| Formula | Symmetry | Case | Method | Remark | Highest-frequency Γ mode without LO–TO splitting [cm^-1] |
|---|---|---|---|---|---|
| Ga4TeSeS2 | P3m1, #156 | +1.6% biaxial strain in the (0001) plane | PBE+D3(BJ) | without LO-TO splitting | 316 |
| chromous fluoride | P21/c, #14 | +1.2% biaxial strain in the (100) plane | r2SCAN+rVV10 | without LO-TO splitting | 516 |